Relaxed structures from a DFT study of interstitial Li at the P core of the 30° Shockley partial in GaP (F-43m)

They can include metastable forms and reference structures, such as a clean host or a free molecule. Learned potentials proposed many of the starting structures, and made any amorphous part.

The defect in the dipole's cell (Ga288LiP288, charge +3), relaxed in r2SCAN:
577
Lattice="20.6184 -18.908 0.9328 19.5518 18.908 -0.8187 0 0 15.4207" pbc="T T T"
P 12.017 9.042 -0.344
Ga 27.621 9.824 -0.271
P 16.537 5.896 -0.175
Ga 25.435 6.68 -0.192
P 18.74 9.034 -0.158
P 25.41 9.032 -0.198
Ga 14.263 9.818 -0.227
Ga 20.966 9.814 -0.151
P 14.285 12.187 -0.207
P 21.073 2.741 -0.058
Ga 16.606 3.541 -0.11
Ga 23.283 3.533 -0.083
P 23.224 5.889 -0.138
Ga 18.767 6.676 -0.142
P 20.966 12.174 -0.122
Ga 16.528 12.965 -0.133
Ga 23.186 12.955 -0.147
P 16.586 15.331 -0.053
P 23.207 15.316 -0.077
Ga 18.831 16.13 -0.025
P 12.475 -0.443 0.137
Ga 14.633 0.396 0.052
Ga 21.193 0.385 0.061
Ga 25.838 -2.758 0.243
Ga 12.496 -2.811 0.275
P 28.167 -6.678 0.391
Ga 10.316 -6.061 0.448
P 30.423 -3.467 0.391
Ga 30.407 -5.864 0.483
P 10.348 -3.745 0.451
P 8.071 -6.742 0.572
Ga 5.86 -2.804 0.684
Ga 32.696 -2.781 0.778
P 5.892 -0.42 0.81
Ga 3.744 0.42 0.923
P 32.963 -0.407 1.097
P 39.627 -0.408 1.058
Ga 37.427 0.404 1.109
P 4.051 2.767 1.152
Ga 6.309 3.543 1.187
P 6.386 5.898 1.322
Ga 33.221 3.644 1.393
Ga 30.982 0.64 1.506
P 33.212 5.977 1.458
Ga 8.636 6.669 1.485
P 9.218 -0.607 1.609
P 11.004 2.696 1.6
P 30.994 2.921 1.591
Ga 28.761 6.724 1.62
P 28.749 9.068 1.638
Ga 10.896 9.847 1.558
Ga 13.232 3.535 1.723
P 13.168 5.893 1.655
P 26.559 5.911 1.732
Ga 15.409 6.678 1.737
P 15.388 9.04 1.714
Ga 24.297 9.812 1.737
P 17.729 2.745 1.842
Ga 26.595 3.559 1.774
P 19.885 5.889 1.795
Ga 22.106 6.673 1.787
P 22.078 9.03 1.773
Ga 17.624 9.818 1.766
P 17.636 12.181 1.796
P 24.293 12.168 1.763
Ga 19.867 12.965 1.815
P 24.405 2.746 1.852
Ga 19.951 3.532 1.855
P 19.915 15.328 1.893
Ga 22.141 16.124 1.878
P 15.659 -0.403 2.029
P 22.344 -0.404 1.991
P 28.995 -0.389 1.981
Ga 11.311 0.372 1.987
Ga 17.871 0.391 1.994
Ga 24.554 0.391 1.967
P 18.012 -16.138 2.106
Ga 20.239 -15.338 2.079
P 20.242 -3.542 2.111
Ga 15.784 -2.762 2.132
Ga 22.466 -2.762 2.119
P 20.298 -12.98 2.158
Ga 15.882 -12.166 2.207
Ga 22.529 -12.192 2.17
P 15.874 -9.816 2.238
P 22.553 -9.832 2.201
Ga 24.788 -9.053 2.247
Ga 18.096 -9.037 2.198
P 18.073 -6.681 2.185
P 24.786 -6.688 2.225
Ga 20.297 -5.9 2.173
P 13.577 -3.563 2.218
P 26.993 -3.534 2.212
Ga 13.616 -5.923 2.259
Ga 27.022 -5.906 2.295
Ga 9.191 -2.899 2.302
Ga 29.237 -2.755 2.269
P 29.277 -9.864 2.391
Ga 11.42 -9.072 2.366
P 11.406 -6.724 2.395
P 31.53 -6.678 2.447
Ga 6.956 -5.967 2.51
Ga 33.782 -5.928 2.643
P 6.975 -3.612 2.558
Ga 7.205 0.374 2.595
P 33.827 -3.554 2.718
Ga 36.091 -2.781 2.81
P 2.725 -0.413 2.857
Ga 0.528 0.404 2.909
P 36.266 -0.408 3.008
Ga 34.094 0.455 3.067
P 7.517 2.716 3.136
P 34.25 2.803 3.306
Ga 9.818 3.52 3.412
Ga 32.107 6.726 3.414
Ga 29.849 3.648 3.547
P 9.781 5.874 3.454
P 29.879 5.977 3.539
P 12.02 9.046 3.514
Ga 12.032 6.672 3.557
Ga 14.263 9.826 3.629
Ga 27.63 9.834 3.576
P 14.36 2.736 3.693
P 27.698 2.782 3.718
Ga 16.6 3.53 3.75
P 16.531 5.888 3.682
P 23.227 5.892 3.714
Ga 18.764 6.672 3.715
Ga 25.438 6.688 3.663
P 18.741 9.032 3.696
P 25.416 9.042 3.655
Ga 20.969 9.817 3.704
P 14.277 12.196 3.651
P 20.978 12.18 3.732
Ga 16.521 12.968 3.722
Ga 23.203 12.965 3.707
P 21.076 2.743 3.792
Ga 23.284 3.537 3.771
P 16.569 15.334 3.803
P 23.254 15.333 3.775
Ga 18.811 16.128 3.829
P 19.01 -0.404 3.915
P 25.662 -0.408 3.927
Ga 14.494 0.387 3.928
Ga 21.215 0.387 3.901
Ga 27.837 0.442 3.881
P 21.329 -16.139 4.002
Ga 23.563 -15.335 4.014
Ga 19.12 -2.761 4.029
P 12.245 -0.424 4.028
Ga 16.93 -15.327 4.051
P 16.966 -12.97 4.124
P 23.637 -12.98 4.102
Ga 19.192 -12.185 4.093
P 19.203 -9.827 4.124
Ga 21.431 -9.045 4.125
P 21.417 -6.685 4.11
Ga 16.958 -5.907 4.115
Ga 23.648 -5.91 4.137
P 16.906 -3.55 4.056
P 23.6 -3.547 4.069
Ga 12.446 -2.783 4.134
Ga 25.831 -2.768 4.108
Ga 25.877 -12.203 4.167
P 25.913 -9.839 4.189
Ga 14.763 -9.049 4.178
P 14.741 -6.697 4.171
P 12.547 -9.844 4.261
Ga 28.156 -9.06 4.296
P 28.165 -6.681 4.252
Ga 10.262 -5.906 4.311
Ga 30.407 -5.878 4.347
P 10.224 -3.512 4.32
P 30.424 -3.481 4.269
P 8.062 -6.721 4.424
Ga 5.934 -2.804 4.532
Ga 32.695 -2.774 4.645
P 6.185 -0.424 4.632
Ga 3.926 0.398 4.744
P 39.555 -0.408 4.912
P 32.937 -0.398 4.968
Ga 37.357 0.408 4.971
P 4.079 2.758 4.993
Li 8.701 1.533 5.114
Ga 6.317 3.549 5.061
P 6.394 5.903 5.164
Ga 33.211 3.64 5.276
P 33.208 5.974 5.33
Ga 8.642 6.663 5.355
Ga 10.896 9.847 5.418
Ga 30.959 0.642 5.456
P 10.953 2.677 5.5
P 30.982 2.924 5.474
P 13.152 5.875 5.519
Ga 28.753 6.73 5.485
P 28.746 9.072 5.486
Ga 13.241 3.514 5.593
P 19.887 5.887 5.649
P 26.552 5.914 5.587
Ga 15.401 6.667 5.594
Ga 22.107 6.67 5.642
P 15.383 9.032 5.567
P 22.077 9.027 5.628
Ga 17.622 9.814 5.619
Ga 24.296 9.806 5.593
P 17.636 12.178 5.645
P 24.287 12.161 5.623
P 17.733 2.744 5.695
P 24.391 2.745 5.707
Ga 19.955 3.531 5.709
Ga 26.579 3.565 5.651
Ga 19.868 12.965 5.665
P 19.918 15.329 5.735
Ga 22.145 16.129 5.716
P 15.678 -0.409 5.83
P 22.313 -0.409 5.849
Ga 17.885 0.39 5.816
Ga 24.512 0.39 5.831
Ga 20.227 -15.337 5.938
P 28.968 -0.397 5.852
P 17.996 -16.137 5.967
P 20.29 -12.979 6.015
Ga 22.521 -12.188 6.029
P 18.069 -6.683 6.046
Ga 20.293 -5.904 6.032
P 13.581 -3.569 6.041
P 20.236 -3.546 5.971
Ga 15.787 -2.767 5.972
Ga 22.457 -2.766 5.977
Ga 11.237 0.339 6.048
Ga 15.878 -12.168 6.071
P 15.871 -9.818 6.1
P 22.549 -9.83 6.057
Ga 24.785 -9.054 6.106
Ga 18.094 -9.039 6.058
P 24.782 -6.69 6.081
Ga 13.62 -5.928 6.099
P 26.985 -3.538 6.075
Ga 29.228 -2.762 6.143
P 29.28 -9.869 6.249
Ga 11.42 -9.077 6.189
P 11.409 -6.729 6.186
Ga 27.018 -5.909 6.156
P 31.53 -6.68 6.31
Ga 6.949 -5.98 6.376
Ga 9.158 -2.901 6.367
Ga 33.778 -5.915 6.505
P 6.948 -3.629 6.454
P 33.815 -3.54 6.59
P 2.752 -0.405 6.642
Ga 36.081 -2.774 6.671
Ga 0.543 0.404 6.707
Ga 6.995 0.347 6.759
P 36.23 -0.403 6.881
Ga 34.036 0.442 7.005
P 7.44 2.718 7.018
P 9.143 -0.598 7.054
P 34.237 2.796 7.183
P 9.765 5.844 7.318
Ga 32.09 6.745 7.282
Ga 9.772 3.47 7.37
Ga 29.848 3.646 7.445
P 29.868 5.982 7.396
Ga 12.015 6.661 7.423
P 12.016 9.037 7.37
Ga 27.621 9.823 7.43
P 16.536 5.894 7.537
Ga 25.433 6.68 7.526
P 25.41 9.032 7.512
Ga 14.261 9.82 7.482
P 14.282 12.19 7.5
P 14.379 2.737 7.56
P 27.69 2.779 7.57
Ga 16.608 3.539 7.602
Ga 23.28 3.532 7.634
P 23.222 5.887 7.571
Ga 18.768 6.673 7.569
P 18.739 9.031 7.551
Ga 20.965 9.811 7.559
P 20.964 12.17 7.587
Ga 23.183 12.948 7.563
Ga 16.527 12.967 7.573
P 16.584 15.331 7.648
P 23.198 15.308 7.633
Ga 27.797 0.432 7.737
P 21.07 2.74 7.651
Ga 18.827 16.131 7.678
P 21.337 -16.14 7.846
P 18.974 -0.402 7.777
P 25.623 -0.408 7.767
Ga 14.641 0.393 7.764
Ga 21.189 0.383 7.764
Ga 16.913 -15.332 7.915
Ga 23.574 -15.34 7.861
P 23.64 -12.983 7.949
P 23.591 -3.552 7.924
P 16.89 -3.544 7.914
Ga 19.107 -2.758 7.886
P 12.481 -0.452 7.87
P 16.962 -12.975 7.984
Ga 19.187 -12.189 7.952
Ga 25.882 -12.21 8.021
P 19.202 -9.831 7.98
P 25.915 -9.844 8.043
Ga 14.752 -9.042 8.037
Ga 21.429 -9.048 7.983
P 14.727 -6.687 8.03
P 21.415 -6.69 7.966
Ga 16.947 -5.902 7.972
Ga 23.644 -5.912 7.994
Ga 12.498 -2.824 7.987
Ga 25.816 -2.763 7.966
P 12.528 -9.814 8.119
P 28.165 -6.683 8.109
P 30.426 -3.474 8.131
Ga 28.156 -9.062 8.153
Ga 10.315 -6.061 8.157
Ga 30.405 -5.865 8.205
P 10.345 -3.743 8.162
P 8.071 -6.743 8.277
Ga 5.852 -2.828 8.403
Ga 32.694 -2.711 8.522
P 5.867 -0.449 8.593
Ga 3.727 0.422 8.638
P 39.619 -0.406 8.748
Ga 37.416 0.402 8.798
P 32.845 -0.353 8.891
P 4.052 2.767 8.859
Ga 6.311 3.546 8.96
P 6.385 5.902 9.028
Ga 33.163 3.623 9.145
P 33.203 5.964 9.182
Ga 8.64 6.657 9.216
P 9.207 -0.595 9.323
P 10.992 2.694 9.341
P 30.953 2.895 9.331
Ga 28.747 6.747 9.337
P 28.742 9.086 9.344
Ga 10.895 9.846 9.274
Ga 13.223 3.532 9.447
P 13.165 5.89 9.371
P 26.555 5.909 9.445
Ga 15.406 6.676 9.449
P 15.386 9.038 9.422
Ga 24.297 9.811 9.449
Ga 26.597 3.553 9.518
P 19.886 5.887 9.506
Ga 22.107 6.671 9.5
P 22.078 9.028 9.484
Ga 17.623 9.817 9.475
P 17.634 12.18 9.503
P 24.292 12.167 9.474
Ga 19.865 12.965 9.524
P 28.882 -0.398 9.645
P 17.728 2.745 9.555
P 24.4 2.746 9.567
Ga 19.951 3.53 9.568
P 19.911 15.327 9.599
Ga 22.137 16.124 9.589
P 15.659 -0.401 9.746
P 22.315 -0.409 9.703
Ga 11.302 0.371 9.713
Ga 17.873 0.391 9.707
Ga 24.514 0.389 9.687
P 18.008 -16.141 9.815
Ga 20.234 -15.341 9.788
P 20.234 -3.547 9.823
Ga 15.785 -2.76 9.844
Ga 22.455 -2.766 9.832
P 20.295 -12.983 9.868
Ga 15.869 -12.172 9.926
Ga 22.526 -12.196 9.883
P 22.549 -9.837 9.912
Ga 18.092 -9.041 9.911
P 18.069 -6.685 9.897
P 24.776 -6.696 9.936
Ga 20.291 -5.904 9.885
P 13.578 -3.562 9.933
P 26.969 -3.547 9.926
Ga 30.932 0.634 9.943
P 15.87 -9.82 9.951
Ga 24.783 -9.058 9.959
Ga 13.616 -5.921 9.971
Ga 27.01 -5.911 10.009
Ga 9.186 -2.893 10.012
Ga 29.195 -2.727 9.974
P 29.28 -9.872 10.105
Ga 11.418 -9.066 10.079
P 11.405 -6.719 10.105
P 31.534 -6.679 10.161
Ga 6.957 -5.973 10.221
P 6.975 -3.62 10.275
Ga 33.785 -5.921 10.351
P 33.839 -3.553 10.425
Ga 7.213 0.387 10.362
Ga 36.104 -2.78 10.518
P 2.714 -0.413 10.568
Ga 0.52 0.404 10.609
P 36.33 -0.418 10.711
Ga 34.145 0.375 10.785
P 7.5 2.705 10.85
P 34.252 2.76 11.016
Ga 32.097 6.736 11.128
Ga 9.782 3.447 11.191
P 9.776 5.832 11.171
P 12.017 9.037 11.224
Ga 29.88 3.709 11.268
P 29.861 6.027 11.253
Ga 12.017 6.659 11.274
Ga 14.26 9.819 11.338
Ga 27.629 9.838 11.291
P 14.355 2.74 11.413
P 27.729 2.761 11.426
P 16.531 5.889 11.392
P 23.229 5.891 11.428
Ga 18.763 6.672 11.425
Ga 25.44 6.688 11.377
P 18.74 9.033 11.406
P 25.416 9.042 11.367
Ga 20.968 9.817 11.414
P 14.281 12.187 11.355
P 20.976 12.18 11.442
Ga 16.523 12.963 11.433
Ga 23.201 12.965 11.418
P 21.077 2.743 11.507
Ga 16.594 3.53 11.462
Ga 23.286 3.534 11.488
P 16.576 15.326 11.511
P 23.25 15.331 11.485
Ga 18.815 16.125 11.54
P 19.01 -0.403 11.632
P 25.613 -0.409 11.641
Ga 14.483 0.391 11.642
Ga 21.215 0.388 11.623
Ga 27.8 0.383 11.585
P 21.33 -16.139 11.708
Ga 23.567 -15.34 11.729
Ga 19.119 -2.76 11.742
P 12.236 -0.42 11.75
Ga 16.909 -15.337 11.759
P 16.966 -12.978 11.833
P 23.64 -12.982 11.812
Ga 19.189 -12.189 11.804
P 19.201 -9.83 11.834
Ga 21.429 -9.048 11.836
P 21.412 -6.689 11.821
Ga 16.958 -5.904 11.826
Ga 23.642 -5.913 11.849
P 23.588 -3.554 11.78
P 16.906 -3.547 11.768
Ga 12.442 -2.774 11.846
Ga 25.812 -2.762 11.818
Ga 25.88 -12.203 11.881
P 25.916 -9.838 11.898
Ga 14.763 -9.044 11.89
P 14.742 -6.692 11.883
P 12.548 -9.834 11.973
Ga 28.159 -9.055 12.006
P 28.172 -6.675 11.958
Ga 10.26 -5.899 12.021
Ga 30.41 -5.848 12.049
P 10.221 -3.506 12.031
P 30.441 -3.453 11.96
P 8.062 -6.719 12.138
Ga 5.929 -2.801 12.247
P 6.174 -0.431 12.349
Ga 32.732 -2.746 12.354
Ga 31.014 0.63 12.443
Ga 3.925 0.395 12.457
P 39.582 -0.413 12.625
P 33.066 -0.415 12.729
Ga 37.396 0.405 12.673
P 4.085 2.756 12.706
Ga 6.339 3.532 12.771
P 6.394 5.895 12.873
Ga 33.195 3.629 12.962
P 33.215 5.969 13.031
P 31.002 2.877 13.134
Ga 8.642 6.66 13.057
Ga 10.895 9.851 13.124
P 10.947 2.67 13.209
P 13.154 5.873 13.228
Ga 28.749 6.748 13.198
P 28.744 9.086 13.206
Ga 13.2 3.507 13.306
Ga 26.602 3.553 13.333
P 26.557 5.91 13.299
Ga 15.397 6.667 13.304
P 15.383 9.031 13.277
P 22.077 9.028 13.339
Ga 17.621 9.814 13.331
Ga 24.296 9.808 13.304
P 24.287 12.163 13.335
P 17.734 2.746 13.405
P 24.405 2.747 13.422
Ga 19.954 3.532 13.42
P 19.887 5.888 13.36
Ga 22.108 6.672 13.352
P 17.636 12.178 13.358
Ga 19.868 12.965 13.377
P 19.918 15.329 13.449
Ga 22.145 16.131 13.429
P 15.677 -0.406 13.542
P 29.085 -0.342 13.484
Ga 17.883 0.392 13.531
Ga 20.23 -15.336 13.645
P 22.321 -0.406 13.576
Ga 24.523 0.391 13.556
P 18.005 -16.138 13.668
P 20.295 -12.978 13.723
Ga 22.525 -12.188 13.738
Ga 20.294 -5.902 13.743
P 20.237 -3.544 13.684
Ga 15.785 -2.763 13.683
Ga 22.459 -2.763 13.69
Ga 15.879 -12.167 13.775
P 15.874 -9.816 13.809
P 22.552 -9.829 13.767
Ga 24.788 -9.051 13.815
Ga 18.095 -9.037 13.767
P 18.071 -6.681 13.757
P 24.787 -6.686 13.79
Ga 13.62 -5.922 13.81
P 13.579 -3.564 13.752
P 26.998 -3.526 13.771
Ga 29.229 -2.69 13.804
Ga 11.178 0.363 13.751
Ga 11.42 -9.069 13.898
P 11.409 -6.723 13.896
Ga 27.024 -5.895 13.857
P 29.281 -9.869 13.956
P 31.532 -6.674 14.01
Ga 6.949 -5.978 14.09
Ga 9.157 -2.892 14.082
Ga 33.786 -5.931 14.211
P 6.95 -3.63 14.164
P 33.84 -3.564 14.287
Ga 36.1 -2.779 14.382
P 2.75 -0.404 14.358
Ga 0.546 0.404 14.427
Ga 7.082 0.402 14.39
P 36.312 -0.413 14.6
Ga 34.142 0.436 14.639
P 7.465 2.73 14.717
P 9.156 -0.598 14.766
P 34.261 2.792 14.864
Ga 9.758 3.47 15.042
P 9.769 5.848 15.023
Ga 32.099 6.749 14.97
Ga 29.882 3.635 15.058
P 29.882 5.974 15.097
Ga 12.015 6.665 15.124
P 14.382 2.74 15.26
P 27.721 2.783 15.273
Ga 27.896 0.437 15.369
P 18.978 -0.4 15.491
P 25.7 -0.398 15.482
P 21.337 -16.139 15.558
Ga 16.928 -15.329 15.615
Ga 23.575 -15.342 15.567
P 16.891 -3.542 15.624
P 23.608 -3.543 15.633
Ga 19.109 -2.756 15.597
P 16.971 -12.972 15.688
P 23.643 -12.984 15.66
Ga 19.194 -12.185 15.659
Ga 25.886 -12.214 15.727
P 19.207 -9.826 15.69
Ga 14.755 -9.039 15.743
Ga 21.435 -9.043 15.692
P 14.728 -6.684 15.739
P 21.422 -6.684 15.675
Ga 16.949 -5.9 15.682
Ga 23.653 -5.905 15.701
P 12.531 -9.811 15.826
P 25.917 -9.845 15.753
Ga 28.157 -9.057 15.856
